dizinc titanate (space group Imma, orthorhombic), neutral Zn vacancy (6-fold site), supercell size: 28 atoms by GGA-PBEsol -> theoretical largest energy gap near the Fermi level 1.987 eV, theoretical E_LUMO − E_HOMO 0.000 eV; vs lab value: undoped Zn2TiO4 (cubic inverse spinel, Fd-3m): optical gap 3.56 eV (direct Tauc plot, phase assigned within multiphase powder, diffuse reflectance Tauc plot)
Ca₂SiGeO₆ (space group Fm3̄m, cubic) by DFT-LDA -> vt (polycrystal) 5.587 km s⁻¹, Debye temperature (elastic) 870.5 K
Na₃NbSe₄ (001) (space group I4̄3m, cubic), thickness t = 18.4 Å by r²SCAN -> E_surf 0.2 J/m2
YNi₂CuGa₄ (space group R3̄m, rhombohedral) by HSEsol -> theoretical bandgap energy 0.0 eV
MgCd₂ZnS₃Te (space group Pm, monoclinic) by r²SCAN -> G_VRH 19.29 GPa, polycrystalline Young's modulus (Hill) 52.01 GPa, max. Γ phonon freq. (computed cell) 329.7 cm⁻¹, Poisson's ratio νH in the Hill approximation 0.348, polycrystalline longitudinal sound velocity 4.333 km s⁻¹, vt (polycrystal) 2.093 km s⁻¹
TiIn3 (space group I4/mmm), (100) surface, 8.3 Å film by r²SCAN -> nearest-neighbor distance averaged over all atoms 2.980 Å, extent of the slab's atomic coordinates along the surface normal 6.681 Å, minimum interatomic distance 2.893 Å
GaAl₂As₃ (space group Pmn2₁, orthorhombic) by TASK -> theoretical min. direct gap 2.360 eV
Al2O3 (space group P63/mmc), neutral Al vacancy (6-fold site), 40-atom cell, Al-rich by GAM -> formation energy E_f 9.2 eV